DFT results

crystal & case & functional & remark & result \\
\hline
hydroxylated α-cristobalite SiO$_{2}$(101) (single silanols, 4.9 OH/nm²) & N atom (in C4H11NSi; bonded to 2 C and Si; accepting an H bond from O) of the adsorbed product of the step O-SiH2(NEt2)* + H → O-SiH(NEt2)* + H2 (earlier: SiH2(NEt2)2 binds at O-H and loses NEt2 as HNEt2), coverage 0.61 per nm² & PBEsol ΔSCF on r²SCAN+rVV10 geometries & not checked against measurements; the product may have lower forms & core-level N 1s binding-energy shift (relative to N bonded to 2 C and Si in gaseous SiH2(NEt2)2) 0.82 eV \\
β-Si$_{3}$N$_{4}$ & Ti substitutional on Si, charge 0, atom: N with 2 Si at 1.71 Å and 1 Ti at 1.88 Å, 1.9 Å from the defect & PBEsol ΔSCF on r²SCAN geometries & such values missed their lab check & N 1s core-level shift relative to the same site in the perfect crystal -0.58 eV; N 1s core-level binding energy shift relative to the average over N sites in the perfect crystal -0.86 eV \\
GaN & complex formed by a vacant N site and a Sn substitutional on Ga, charge 0, atom: N with 3 Ga at 1.96 to 1.98 Å and 1 Sn at 2.17 Å, 2.2 Å from the defect & r²SCAN ΔSCF & such values missed their lab check & N 1s XPS chemical shift relative to the defect-free host 0.11 eV; initial-state contribution to the N 1s core-level shift relative to the perfect crystal 0.34 eV; final-state term of the N 1s CLS (referenced to the defect-free bulk) -0.23 eV \\
AlN(10-10) with one NH$_{2}$ on each surface Al atom and one H on each surface N atom & N atom (in C3H9AlNO; bonded to 2 H and Al; accepting an H bond from N, donating an H bond to N) of the adsorbed product of the step N-AlMe(OiPr)* + NH3 → N-Al(NH2)(OiPr)* + CH4 (earlier: AlMe2(OiPr) monomer binds at N-H and loses Me as CH4), coverage 1.08 per nm² & PBEsol ΔSCF on r²SCAN+rVV10 geometries & not checked against measurements; the product may have lower forms & shift in N 1s core ionisation energy relative to nitrogen attached to 3 H in NH$_{3}$ gas -3.68 eV \\